Calculated properties

r2SCAN run on alpha-Ga2O3 (space group R-3c), As on O's site, charge +5, As relaxed off the site, like an interstitial beside a vacancy (remark: rough, as a distortion around the defect is nearly unstable) finished: stretching force constant between As and Ga (the 4th nearest Ga among the neighbors of As and of its starting site) = 2.8 eV/Å²
B2GP-PLYP-D3(BJ)//ωB97X-D3(BJ) run on gas-phase dissociative ionization e⁻ + SbH2(NEt2) → SbH(NEt2) + H⁺ + 2 e⁻ (remark: not checked against measurements) finished: thermochemical threshold energy at 0 K = 16.10 eV